{"formula": "reaction Pt(acac)2(g) + 6 N2H4(g) → Pt(s) + 6 HCN(g) + 4 CO(g) + 7 H2(g) + 6 NH3(g)", "case": "acac: acetylacetonate", "xc": "ωB97M-V with measured sublimation enthalpies", "remark": "this method missed its lab check", "change in enthalpy on reaction, ΔH, at 298 K [eV]": 2.00}
{"formula": "Si-terminated fluorite CoSi2(111) / 4 atomic planes of hcp Ti(0001) / Si-terminated fluorite CoSi2(111) junction", "case": "listed from the bottom up, matched at 7:12:7 surface cells, strained by up to 1.5%, each crystal's close-packed rows turned from the last one's by 11° then 11°, the two leads aligned", "xc": "LDA + Landauer transport", "remark": "the same calculation in r2SCAN missed its lab check on sharp joins of pure metals; an idealized interface; a layer is distorted or partly rebuilt; its magnetic state is unsure", "areal resistance [fΩ m²]": 3.33, "1 − T̄ (T̄ = mean electron transmission probability) [%]": 73.4, "ballistic Landauer conductance per unit area [×10¹⁵ S/m²]": 0.2203}
{"formula": "perovskite CaTiO3 with 2 Bi for Ca and 1 Ca vacancy in 8 formula units", "case": "lowest arrangement found, stress-free, space group Pm, pseudocubic axes a ≤ b ≤ c, single domain at 0 K and fixed strain", "xc": "DFT (LDA)", "remark": "the same calculation in r2SCAN+rVV10 missed its lab check; the perovskite cell's tilts and polarity may come from its cation order; the cell is polar, so this may be a frozen ferroelectric's response; r2SCAN+rVV10 overestimates undoped CaTiO3's permittivity", "minimum principal static relative permittivity": 114, "second-largest eigenvalue of the total (electronic + ionic) dielectric tensor": 140, "largest principal zero-frequency dielectric constant": 152}
{"formula": "gas-phase oxidative addition Ru(CH3)Cp(CO) + H2O → RuH(CH3)Cp(OH)(CO)", "xc": "transition-state theory with Eckart tunneling on PBE0-D3(BJ)//ωB97X-D3(BJ)", "remark": "the same calculation in ωB97M-V missed its lab check on rates; may be far slower at low pressure", "log10 k at 100 °C (high-pressure limit, k in cm³ molecule⁻¹ s⁻¹)": -19.6, "log10 k at 200 °C (high-pressure limit, k in cm³ molecule⁻¹ s⁻¹)": -18.5, "log10 k at 300 °C (high-pressure limit, k in cm³ molecule⁻¹ s⁻¹)": -17.7, "log10 k at 400 °C (high-pressure limit, k in cm³ molecule⁻¹ s⁻¹)": -17.1}
{"formula": "boundary diffusion of Li in fcc Rh along the Σ11 (113)[11̄0] symmetric tilt boundary", "xc": "DFT-r2SCAN", "remark": "this method missed its lab check", "segregation energy from the Rh lattice interior, most stable bulk site as reference (negative = stable segregation) [eV]": -0.13}
{"formula": "fluorinated anatase TiO₂(001) (4.7 terminal F per nm²) with 6.2 HF per nm² adsorbed on it", "case": "removal of one surface atom as TiF4(g), 1.28 nm² cell", "xc": "HSE06//r2SCAN+rVV10", "remark": "not checked against measurements; a rebuilt layer, which a real surface needn't reach; an upper bound", "ΔE_removal at the most favorable site found, with any ligands drawn from the surface [eV]": 1.76}
{"formula": "OH⁻-driven aqueous cleavage of the Si-N bond in the Si-rich SiN_x model cluster Si(SiH₃)₂(NH₂)-NHSiH₃", "case": "3 further explicit waters, etchant at 1 mol/L, associative path", "xc": "ωB97M-V/C-PCM//B3LYP-D4", "remark": "this method missed its lab check; in ωB97M-V/SMD it lies below a neighboring minimum, so is no barrier from that side", "relative Gibbs energy of TS4 (hydrogen transfer, 25 °C, separated reactants taken as zero) [kJ/mol]": 35.7}
{"formula": "unpassivated Ta(110) surface", "case": "reaction AlMe2* → AlMe* + Me* (further dissociation; following AlMe3 → AlMe2* + Me*; the grafted Al is bonded to four Ta of the surface), 1.23 nm² cell", "xc": "rev-vdW-DF2//r2SCAN+rVV10", "remark": "not checked against measurements; the initial surface has a lower form", "energy of the products relative to the reactants [eV]": -0.30, "reaction energy to the product at the most stable site found [eV]": -0.66}
{"formula": "InP", "sg": "P6₃mc", "case": "wurtzite structure, in tension along [2-1-10], other stresses relaxed", "xc": "DFT-r2SCAN", "interatomic distance of the most elongated In-P neighbor pair at 0% strain in tension [angstrom]": 2.555, "interatomic distance of the most elongated In-P neighbor pair at 1% strain in tension [angstrom]": 2.562, "interatomic distance of the most elongated In-P neighbor pair at 2.5% strain in tension [angstrom]": 2.573, "interatomic distance of the most elongated In-P neighbor pair at 5% strain in tension [angstrom]": 2.594, "interatomic distance of the most elongated In-P neighbor pair at 7.5% strain in tension [angstrom]": 2.616, "interatomic distance of the most elongated In-P neighbor pair at 10% strain in tension [angstrom]": 2.641}
{"formula": "diffusion of the interstitial C along the Σ11 (113)[1-10] symmetric tilt grain boundary in L12 Al3Sc", "xc": "DFT-PBEsol", "remark": "not checked against measurements", "migration barrier along [11̄0] [eV]": 1.07, "migration barrier along [332̄] [eV]": 1.76, "minimum migration barrier over directions, relative to the bulk value [eV]": -0.84, "migration barrier in the easiest direction minus the bulk's, plus the segregation energy [eV]": -1.25}
{"formula": "β-ZrF₄(100) with one extra ZrF₄ unit", "case": "added Zr atom (originally bonded to 6 F) carrying 2 CH3CN, 1.54 nm² cell", "xc": "r2SCAN+rVV10", "q_Bader(Zr) [e]": 2.87, "total Bader charge of the ligands [e]": 0.21, "outward displacement of the Zr atom [angstrom]": 0.04, "minimum Zr-surface bond length [angstrom]": 2.04, "remaining surface coordination of the Zr atom, ligands excluded": 4}
{"formula": "initially bare MgO(100), then modified (O replaced by 2 Cl: 0.7 per nm²)", "case": "recoil ejection of Mg from the surface, kick along the outward normal to the Mg atom, which has 4 Mg-O and 1 Mg-Cl bonds to the surface and lies 2.45 Å below the highest atom, 1.41 nm² cell at 0 K", "xc": "r2SCAN molecular dynamics", "remark": "not checked against measurements; it passes close to another atom; from the kinematics of one elastic head-on hit from behind, so not a sputtering threshold", "lowest helium ion kinetic energy that can impart the threshold recoil [eV]": 25.1, "lowest neon ion kinetic energy that can impart the threshold recoil [eV]": 12.3, "lowest argon ion kinetic energy that can impart the threshold recoil [eV]": 12.9, "lowest krypton ion kinetic energy that can impart the threshold recoil [eV]": 17.5, "lowest xenon ion kinetic energy that can impart the threshold recoil [eV]": 23.1, "incident e⁻ energy at the onset of ejection by direct momentum transfer [keV]": 121}
{"formula": "amorphous In-Ga oxide (In:Ga = 3:1)", "case": "O atom (bonded to 2 In and 2 Ga; 2.74 Å from the defect) at an O vacancy (charge +2; the missing O was bonded to 3 In; nearest metals In at 2.4 Å, In at 2.6 Å, In at 2.8 Å, In at 2.8 Å and Ga at 2.9 Å)", "xc": "DFT-r2SCAN", "remark": "not checked against measurements; a learned potential made the glass; without the cell's charged background, about 0.2 eV higher per unit of positive charge; with the core hole its sign may differ", "O 1s BE shift (initial state only) vs. mean O BE of the defect-free film [eV]": 0.76, "initial-state O 1s core-level shift (CLS) from the same atom's binding energy in the pristine structure [eV]": 0.23}
{"formula": "(101) surface of α-cristobalite SiO₂ with 4.9 Q³ silanols/nm²", "case": "band of the skeletal bend at SiH bonded to two N and O (mixed with the skeletal bend at N bonded to two C, Hf and Si; one mode per cell) at the reacting site after the step Hf-O-H* + SiH(NMe2)3 → Hf-O-SiH(NMe2)2* + HNMe2 (earlier: HfCl4 binds at O-H and loses Cl as HCl, then H2O replaces the grafted group's Cl with OH, releasing HCl (three times)), 1.6 nm² cell", "xc": "r2SCAN+rVV10", "remark": "such values missed their lab check in r2SCAN+rVV10; the product may have lower forms", "wave number (harmonic) [cm-1]": 477, "ω_harm (D in place of H) [cm-1]": 453}
{"formula": "germanium vacancy (V_Ge) near the interface of SiO₂ with (110)-oriented Si₀.₇₅Ge₀.₂₅ biaxially strained to match silicon", "case": "2.9 Å into the Si0.75Ge0.25 from interface 1, at a site bonded to 1 Ge + 3 Si", "xc": "DFT-HSE06", "remark": "one site in one model; not converged with the cell's size; this method missed its lab check", "Hubbard U of the defect level, U_eff, with q = -1 as the middle charge state [eV]": 0.28}
{"formula": "corundum (Al₂O₃)", "case": "defect pair of Zn replacing Al and Zr replacing Al, in its lowest form at each charge", "xc": "DD-r2SCAN", "remark": "not checked against measurements", "relaxation volume (charge state +1, electron reservoir at the VBM) [Å^3]": 16.2, "relaxation volume for q = +1, EF at the CBM [Å^3]": 24.3}
{"formula": "clean (2×2)-reconstructed GaN(0001) with gallium adatoms", "case": "reaction B(C2H5)3(g) → B(C2H5)2* + C2H5* (dissociative adsorption; B(C2H5)2 goes to the Ga adatom and C2H5 to the Ga rest atom) at an adatom and the nearest rest atom (bare Ga and bare Ga), 1.05 nm² cell", "xc": "rev-vdW-DF2//r2SCAN+rVV10", "remark": "r2SCAN+rVV10 missed its lab check on barriers", "energy barrier measured from the adsorbed state [eV]": 0.72, "ETS − E(separated reactants) [eV]": 0.09, "energy barrier of the reverse step [eV]": 0.40, "max(Ej − Ei) over all states i and later states j of the reaction path [eV]": 0.72}
{"formula": "one Hf atom on free-standing monolayer 1H-MoS2 with Re in place of one Mo", "xc": "RPBE on r2SCAN+rVV10 geometries", "remark": "not checked against measurements", "out-of-plane migration barrier through the layer from the landing site [eV]": 1.91}
{"formula": "amorphous ternary oxide containing gallium and zinc in a mole ratio of 1 to 5", "case": "Zn atom (bonded to 3 O and 1 H; to 4 O without the defect; 1.81 Å from the defect) at an O vacancy holding two H (charge 0; as two H on metals; the missing O was bonded to 2 Ga and 1 Zn; nearest metals Ga at 1.8 Å, Zn at 2.0 Å, Ga at 2.8 Å, Zn at 3.2 Å and Zn at 3.3 Å)", "xc": "DFT-r2SCAN", "remark": "not checked against measurements; a learned potential made the glass; includes a lasting rearrangement of the glass; with the core hole its sign may differ", "Zn 1s BE shift (initial state only) vs. mean Zn BE of the defect-free film [eV]": 0.88, "initial-state Zn 1s core-level shift (CLS) from the same atom's binding energy in the pristine structure [eV]": 0.68}
{"formula": "InGaZnO₄ (amorphous, surface OH: 6.9 nm⁻²)", "case": "band of the Ga-O stretch of OH bonded to Ga (one mode per cell) at the reacting site after the step O-H* + Si(OEt)4 → O-Si(OEt)3* + EtOH, 1.2 nm² cell", "xc": "DFT-PBEsol", "remark": "one small patch, and a learned potential made the glass; the product may have lower forms", "⟨d⟩ of the stretching bonds [angstrom]": 1.780}
{"formula": "β-Ga2O3", "sg": "C2/m", "case": "Li on Ga's site next to a vacancy of O, charge +2, spin 1, on the Ga site with 4 O at a mean 1.84 Å and the O site with 3 Ga at a mean 1.91 Å, about Cs symmetry, nucleus: Ga with 6 O at 1.94 to 2.12 Å, 3.45 Å from the atom with the most spin, mean of 2 alike", "xc": "PBEsol on HSE06 geometries", "remark": "the isotropic part lacks core polarization", "gallium-69 contact hyperfine constant [MHz]": -8.89, "⁶⁹Ga anisotropic hyperfine parameter b (A∥ = a + 2b) [MHz]": 0.17}
{"formula": "uncovered (111) face of iridium", "case": "band of the C-C stretch of CH3 bonded to C (2 modes per cell) at the reacting site after the step ZnEt* → Zn* + Et* (earlier: ZnEt2 dissociates at its bond to Et), 1.0 nm² cell", "xc": "DFT-PBEsol", "remark": "not checked against measurements; the product may have lower forms", "IR intensity per cell from the dynamic dipole normal to the surface [km/mol]": 2.1}
{"formula": "formation of SiHI₂* and H* from SiH₂I₂* on the Ni/Si-terminated NiSi(111) slab with PF₃ preadsorbed at a surface density of 2.6 nm⁻²", "case": "1.16 nm² cell", "xc": "harmonic transition-state theory on r2SCAN+rVV10//rev-vdW-DF2", "remark": "the same calculation in rev-vdW-DF2 missed its lab check on clean surfaces' barriers; the barrier may be too high, as the path starts above the reactants' lowest state; the layer rearranges into a higher form than its reference, and a lower one may exist; any barrier to entering the layer is left out", "log10 of the reactive sticking probability at 300 °C, assuming no blocking by the layer": -5.4}
{"formula": "RuSi", "sg": "Pm-3m", "case": "W migration by the vacancy mechanism, on Ru's site, paired with a vacancy of Ru, rich limits set by the pure elements or spontaneous vacancies, ignoring other compounds", "xc": "DFT-r2SCAN", "remark": "this method missed its lab check; may not be converged with the cell's size; diffusion in real samples may be far faster", "Ea for diffusion, equilibrium cv, Ru-rich [eV]": 4.86, "Ea for diffusion, equilibrium cv, Si-rich [eV]": 4.59}
{"formula": "H-covered Ru(0001) (θ = 1 ML, fcc sites)", "case": "O atom (in a molecule with no bond to the surface; bonded to C and Hf; O-C 1.39 Å, O-Hf 1.93 Å; one of 3 alike) of intact adsorbed Hf(OMe)4, coverage 0.99 per nm²", "xc": "PBEsol ΔSCF on r2SCAN+rVV10 geometries", "remark": "not checked against measurements; the hole is probably overscreened in this small cell", "core-level O 1s binding-energy shift (relative to O bonded to C and Hf in gaseous Hf(OMe)4, after adding the adsorbate-free surface's work function) [eV]": -0.86}
{"formula": "fragmentation of surface-bound Al(CH₃)₃ into Al(CH₃)₂ and CH₃ adsorbates on Al-terminated Al₃Ti(110) after preadsorption of 15.0 × 10¹⁴ F atoms/cm²", "case": "1.4 nm² cell", "xc": "optB88-vdW//rev-vdW-DF2", "remark": "the same calculation in rev-vdW-DF2 missed its lab check on clean surfaces' barriers; the surface itself rearranges; the layer has a lower arrangement that the search missed; the saddle has no imaginary mode on a rigid slab; may include a further rebuilding of the surface; the saddle is mainly another motion than the bond's breaking", "energy barrier for the surface reaction from the adsorbed initial state [eV]": 0.57}
{"formula": "threefold-coordinated Ge with two Si and one Ge neighbours and an unpaired dangling bond, near SiO₂ on relaxed Si₀.₅Ge₀.₅(001)", "case": "0.9 Å into the Si0.5Ge0.5 from interface 1, total charge 0, reaction: Ge-H → H in one of that atom's back bonds", "xc": "DFT-HSE06", "remark": "one path at one site in one model; this method missed its lab check", "forward activation energy [eV]": 1.63}
{"formula": "4H-SiC", "sg": "P6₃mc", "case": "defect pair of Al replacing Si and F replacing C, 4H polytype, charge +1, spin 1/2, on the hexagonal site of Si and the quasi-cubic site of C, about Cs symmetry, nucleus: Si with 4 C at 1.88 to 1.92 Å, 2.91 Å from the atom with the most spin, mean of 2 alike", "xc": "DFT-HSE06", "remark": "this charge is never the stable one", "N↑ − N↓ in the atom's Voronoi cell [electrons]": 0.010, "local s-channel spin population (PAW-sphere projection) [electrons]": 0.002, "PAW-sphere p spin population of the atom [electrons]": 0.002, "d-orbital spin population in the atom's PAW sphere [electrons]": 0.002}
{"formula": "NaCl-type AlN with 12.5% Li and 25% Hf substitution on the cation sublattice", "case": "stress-free, one quasi-random Al30Hf12Li6N48 cell", "xc": "r2SCAN+rVV10", "effective coordination number (ECN) of Al": 5.4, "average first-shell bond length of Al [angstrom]": 2.045, "effective coordination number (ECN) of Li": 5.5, "average first-shell bond length of Li [angstrom]": 2.179, "effective coordination number (ECN) of Hf": 5.7, "average first-shell bond length of Hf [angstrom]": 2.141}
{"formula": "ordered Hf₀.₅Zr₀.₅O₂", "sg": "Pc", "case": "defect pair of F replacing O and Si replacing Hf, polar orthorhombic phase, Hf and Zr in alternate (001) planes, charge +1, at a 3-fold site of O, C1 symmetry, local vibrational mode: the highest of 3", "xc": "DFT-r2SCAN", "remark": "its lab check passed, but had no case like this", "wave number within the harmonic approximation [cm-1]": 981, "harmonic frequency with the defect's ²⁸Si replaced by ³⁰Si [cm-1]": 967, "harmonic LVM frequency with one ¹⁶O located 1.62 Å from the defect Si replaced by ¹⁸O [cm-1]": 963}
{"formula": "wurtzite CdSe, space group P6₃mc (No. 186), doped with Al at 2.78% of the Cd sites (4.9×10^20 cm^-3)", "case": "periodic array of neutral dopants, at the undoped r2SCAN+rVV10 lattice, no spin-orbit coupling", "xc": "LAK on r2SCAN geometries", "remark": "not checked against measurements", "cell volume times rms matrix element of the dopant potential between conduction states separated by 0.45 Å⁻¹ and lying 0.98 eV from the band edge [eV Å³]": 78}
{"formula": "the gas-phase ligand exchange RhCl3 + SiH2Cl2 → RhHCl2 + SiHCl3", "xc": "transition-state theory with Eckart tunneling on ωB97M-V//ωB97X-D3(BJ)", "remark": "not checked against measurements; in ωB97M-V at 300 °C it's limited by collisions, so only an upper bound; a ground state's spin is unsure; needs a change of spin, so may be far slower; overstated, as the saddle lies below the reactants; a second search found a slower path, over a saddle", "decadic logarithm of the infinite-pressure rate coefficient in cm³ s⁻¹ molecule⁻¹ for the singlet route at 100 °C": -9.6, "decadic logarithm of the infinite-pressure rate coefficient in cm³ s⁻¹ molecule⁻¹ for the singlet route at 200 °C": -9.5, "decadic logarithm of the infinite-pressure rate coefficient in cm³ s⁻¹ molecule⁻¹ for the singlet route at 300 °C": -9.7, "decadic logarithm of the infinite-pressure rate coefficient in cm³ s⁻¹ molecule⁻¹ for the singlet route at 400 °C": -10.1}